Relaxed structures from a DFT study of the aqueous cleavage of the Ti-O bond of Ti(OSiH3)2(OH)-OSiH3 (a cluster model of a silicate of Ti) by acid hydrolysis with H3O⁺; 3 further explicit waters, hydrolysis

They can include metastable forms and fragments. Learned potentials proposed many of the starting structures.

The reactants' complex (19 H, 8 O, 3 Si and 1 Ti atoms, charge +1, singlet), relaxed in B3LYP-D4 in a continuum of water:
31
pbc="F F F"
O 1.058 0.236 0.988
Ti -0.602 0.023 -0.384
O -1.656 -0.227 -1.843
Si -2.15 -1.157 -3.106
O -1.363 -1.091 0.831
Si -1.635 -1.641 2.355
O -1.183 1.643 0.191
Si -1.119 2.954 1.181
O 0.828 0.981 -1.72
O 2.054 -2.305 1.145
O 0.557 -1.71 -1.042
O 2.567 2.239 -0.08
H 1.552 -0.596 1.178
H -2.694 -2.445 -2.606
H -1.008 -1.428 -4.015
H -3.21 -0.433 -3.85
H -1.826 -0.499 3.284
H -0.478 -2.453 2.81
H -2.855 -2.484 2.354
H -1.132 2.526 2.602
H -2.298 3.815 0.915
H 0.122 3.726 0.916
H 0.409 1.532 -2.4
H 1.51 1.546 -1.276
H 1.724 0.928 0.765
H 1.678 -2.866 1.843
H 2.991 -2.549 1.086
H 1.131 -2.096 -0.334
H 1.145 -1.531 -1.793
H 3.528 2.222 -0.211
H 2.355 3.14 0.217

The products' complex (19 H, 8 O, 3 Si and 1 Ti atoms, charge +1, singlet), relaxed in B3LYP-D4 in a continuum of water:
31
pbc="F F F"
O 0.999 0.322 1.847
Ti 0.456 1.49 0.077
O -0.48 2.179 -1.321
Si -1.197 2.11 -2.797
O 2.022 1.027 -0.708
Si 3.002 -0.026 -1.508
O 0.874 -2.326 1.129
Si 0.017 -3.489 1.99
O -1.406 1.572 1.206
O -0.334 -0.45 -0.513
O 0.989 2.977 0.992
O -3.018 -0.151 -0.14
H 1.068 -0.654 1.722
H -2.529 1.463 -2.68
H -0.357 1.329 -3.74
H -1.369 3.488 -3.319
H 3.069 -1.312 -0.768
H 4.361 0.56 -1.603
H 2.473 -0.275 -2.872
H -1.187 -2.776 2.464
H -0.344 -4.614 1.098
H 0.83 -3.98 3.126
H -2.132 1.019 0.824
H -1.321 1.305 2.135
H 1.832 0.609 2.253
H 0.031 -1.233 -0.045
H -1.317 -0.524 -0.461
H 1.715 -2.577 0.709
H 0.379 3.546 1.487
H -3.534 0.187 -0.889
H -3.59 -0.797 0.305
